{"compound": "SrHf2F11", "space_group": "Ibam", "method": "r²SCAN", "states at Fermi level with spin-orbit coupling [per eV per atom]": 0.77}
{"compound": "Sr2MnPd3Sn4", "space_group": "P-4m2", "method": "r²SCAN", "states at Fermi level with spin-orbit coupling [per eV per atom]": 0.49}
{"compound": "Ti2VAu", "space_group": "Ama2", "method": "r²SCAN", "states at Fermi level with spin-orbit coupling [per eV per atom]": 0.63}
{"compound": "ScRhPtCu", "space_group": "Pmmm", "method": "r²SCAN", "states at Fermi level with spin-orbit coupling [per eV per atom]": 0.52, "cohesive energy with spin-orbit coupling [eV/atom]": 5.35}
{"compound": "Fe2Pt8Al", "space_group": "C2/m", "method": "r²SCAN", "states at Fermi level with spin-orbit coupling [per eV per atom]": 0.67, "cohesive energy with spin-orbit coupling [eV/atom]": 5.28}
{"compound": "Ca2Pt2AsP", "space_group": "Pmc21", "method": "r²SCAN", "states at Fermi level with spin-orbit coupling [per eV per atom]": 0.09}
{"compound": "Pd4AgTe", "space_group": "P21/m", "method": "r²SCAN", "states at Fermi level with spin-orbit coupling [per eV per atom]": 0.46}
{"compound": "YPu2F8", "space_group": "C2/m", "method": "r²SCAN", "states at Fermi level with spin-orbit coupling [per eV per atom]": 0.73}
{"compound": "SrCuSb", "space_group": "P-6m2", "method": "r²SCAN+rVV10", "states at Fermi level with spin-orbit coupling [per eV per atom]": 0.21}
{"compound": "Y3HfAs4", "space_group": "Cmmm", "method": "r²SCAN", "states at Fermi level with spin-orbit coupling [per eV per atom]": 0.21}
{"compound": "LaMg2Au4In", "space_group": "R-3m", "method": "r²SCAN", "states at Fermi level with spin-orbit coupling [per eV per atom]": 0.45}
{"compound": "La2RhAu3", "space_group": "Pmm2", "method": "r²SCAN", "states at Fermi level with spin-orbit coupling [per eV per atom]": 0.55}
{"compound": "TiPt2", "space_group": "Immm", "method": "r²SCAN", "states at Fermi level with spin-orbit coupling [per eV per atom]": 0.56, "cohesive energy with spin-orbit coupling [eV/atom]": 5.90}
{"compound": "MnPt6Ga", "space_group": "P4/mmm", "method": "r²SCAN", "states at Fermi level with spin-orbit coupling [per eV per atom]": 0.80}
{"compound": "ordered In0.5Ga4.5Sn", "space_group": "P4/mmm", "method": "r²SCAN", "states at Fermi level with spin-orbit coupling [per eV per atom]": 0.36}
{"compound": "TiTaB4", "space_group": "I-4m2", "method": "r²SCAN", "states at Fermi level with spin-orbit coupling [per eV per atom]": 0.22, "cohesive energy with spin-orbit coupling [eV/atom]": 7.07}